Computed values

ordered InTe0.375Se0.5S0.125 (P3m1), neutral point defect Vac_In (site 3 of 8), 48-atom cell; r²SCAN+D3(BJ)-ATM (remark: doubtful: the moment doesn't fit the electron count, so bands are partly filled on this k-mesh); total spin magnetic moment of the cell 0.553 μ_B; highest spin moment of any atom 0.056 μ_B
α-silicon nitride, point defect Li_Si (site 1 of 2), 1 in 24; r²SCAN+rVV10; total spin magnetic moment of the cell 3 μ_B; highest spin moment of any atom 0.487 μ_B
Y2MnSnO6 (R3), neutral point defect Vac_O (site 2 of 2), 40-atom cell; MS0; total spin magnetic moment of the cell 20 μ_B; highest spin moment of any atom 4.527 μ_B
TiSnS3Se, neutral point defect Vac_S (site 4 of 6) in a sheet, 36-atom cell; r2SCAN meta-GGA; total spin magnetic moment of the cell 2 μ_B; highest spin moment of any atom 0.619 μ_B
Ga3Al2BAs6 (P3m1), neutral As vacancy (site 2 of 6), 48-atom cell; DFT-LDA (remark: doubtful: the moment doesn't fit the electron count, so bands are partly filled on this k-mesh); total spin magnetic moment of the cell 0.778 μ_B; highest spin moment of any atom 0.042 μ_B
Sc7NiI12 (R-3), neutral point defect Vac_Sc (10-fold site), 40-atom cell; r2SCAN meta-GGA; total spin magnetic moment of the cell 1 μ_B; highest spin moment of any atom 0.514 μ_B
cubic yttrium oxide (Ia-3), Y-site vanadium (site 1 of 2), 1 in 16; optB88-vdW; total spin magnetic moment of the cell 2 μ_B; highest spin moment of any atom 1.869 μ_B
ordered GaAs0.875Sb0.125 (Pm), neutral point defect Vac_Ga (site 2 of 8), 32-atom cell; r2SCAN meta-GGA (remark: doubtful: the moment doesn't fit the electron count, so bands are partly filled on this k-mesh); total spin magnetic moment of the cell 0.782 μ_B; highest spin moment of any atom 0.115 μ_B
ScTaFe4 (F-43m), Hf substituting for Ta, 1 in 4; r2SCAN meta-GGA (remark: doubtful); total spin magnetic moment of the cell 29.16 μ_B
Na3Ca3AlP4 (P63mc), neutral P interstitial, 44-atom cell; TASK; total spin magnetic moment of the cell 1 μ_B; highest spin moment of any atom 0.251 μ_B
TlMnAsI6 (P312), neutral point defect Mn_i, 27-atom cell; DFT (PBEsol); total spin magnetic moment of the cell 20 μ_B; highest spin moment of any atom 4.424 μ_B
CuAsO4 (I-4), neutral H interstitial, 24-atom cell; optB86b-vdW; total spin magnetic moment of the cell 1 μ_B; highest spin moment of any atom 0.584 μ_B
RbCrCl3 (P-1), neutral point defect Cl_i, 30-atom cell; r2SCAN meta-GGA (remark: not the ground state); total spin magnetic moment of the cell 23 μ_B; highest spin moment of any atom 3.570 μ_B
cubic barium zirconate (Pm-3m), point defect Gd_Ba, 25% Gd; RS-DDH (remark: doubtful); total spin magnetic moment of the cell 7 μ_B; highest spin moment of any atom 6.847 μ_B
YScN2 (Pmmm), neutral point defect Vac_Sc (site 2 of 2), 24-atom cell; DFT (PBEsol) (remark: doubtful); total spin magnetic moment of the cell 0.240 μ_B; highest spin moment of any atom 0.033 μ_B
ScIn2N3 (Immm), neutral point defect Vac_In, 30-atom cell; DFT (PBEsol) (remark: doubtful: the moment doesn't fit the electron count, so bands are partly filled on this k-mesh); total spin magnetic moment of the cell 0.668 μ_B; highest spin moment of any atom 0.075 μ_B
MgIn2Se4 (P-42m), As substituting for Se, 1 in 16; OFR2; total spin magnetic moment of the cell 1 μ_B; highest spin moment of any atom 0.352 μ_B
Ba3Ti2MnO9 (P-3m1), neutral point defect Vac_Ti, 30-atom cell; r2SCAN meta-GGA (remark: doubtful: the moment doesn't fit the electron count, so bands are partly filled on this k-mesh); total spin magnetic moment of the cell 6.37 μ_B; highest spin moment of any atom 2.551 μ_B
CaAl2O4 (P21/m), Bi substituting for Ca, 1 in 4; r²SCAN+D3(BJ); total spin magnetic moment of the cell 1 μ_B; highest spin moment of any atom 0.187 μ_B
Hg3ZrS2Cl6 (P2_1/c), neutral point defect Cl_S, 48-atom cell; DFT (PBEsol); total spin magnetic moment of the cell 1 μ_B; highest spin moment of any atom 0.254 μ_B
C3N (Cmmm), point defect S_N, 6.25% S; r²SCAN+D3(BJ); total spin magnetic moment of the cell 0.961 μ_B; highest spin moment of any atom 0.393 μ_B
eulytite (bismuth orthosilicate), point defect Ti_Bi, 1 in 8; TM; total spin magnetic moment of the cell 1 μ_B; highest spin moment of any atom 0.819 μ_B
manganese mononitride (I4/mmm), point defect S_N, 1 in 16; sX-LDA (remark: doubtful: the result may have an error that comes from the set-up or the analysis); total spin magnetic moment of the cell 0.433 μ_B
Ti2Fe2Rh2GaAl (P-4m2), neutral Ti-on-Fe antisite, 32-atom cell; DFT (PBEsol) (remark: doubtful: the moment doesn't fit the electron count, so bands are partly filled on this k-mesh); total spin magnetic moment of the cell 2.222 μ_B; highest spin moment of any atom 1.073 μ_B
CsLiFeS2 (Cmme), point defect P_S, 1 in 12; DFT-LDA (remark: doubtful: the moment doesn't fit the electron count, so bands are partly filled on this k-mesh); total spin magnetic moment of the cell 22.43 μ_B; highest spin moment of any atom 3.209 μ_B
BaRhO6I (P312), neutral point defect H_i, 27-atom cell; TM; total spin magnetic moment of the cell 1 μ_B; highest spin moment of any atom 0.130 μ_B
Na3NbS2Se2 (Fmm2), neutral point defect Se_Nb, 32-atom cell; DFT (PBEsol); total spin magnetic moment of the cell 0.995 μ_B; highest spin moment of any atom 0.229 μ_B
Ga2S3 (Cm), Zn substituting for Ga (site 4 of 4), 1 in 12; r²SCAN+D3(BJ) (remark: doubtful); total spin magnetic moment of the cell 0.333 μ_B; highest spin moment of any atom 0.054 μ_B
VS2N3Cl2 (P-1), neutral point defect Va_N (next to 2 S), 32-atom cell; rVV10; total spin magnetic moment of the cell 1 μ_B; highest spin moment of any atom 0.508 μ_B
Ca3Y3AgS8 (R-3m), neutral point defect Vac_Y, 30-atom cell; r2SCAN meta-GGA; total spin magnetic moment of the cell 1 μ_B; highest spin moment of any atom 0.242 μ_B
Ba2Lu2O5 (P4/mmm), point defect Zr_Lu, 1 in 8; mBEEF; total spin magnetic moment of the cell 1 μ_B; highest spin moment of any atom 0.094 μ_B
potassium neodymium tungstate (C2/m), neutral point defect Vac_W (4-fold site), 24-atom cell; HSE06 hybrid DFT; total spin magnetic moment of the cell 6 μ_B; highest spin moment of any atom 2.826 μ_B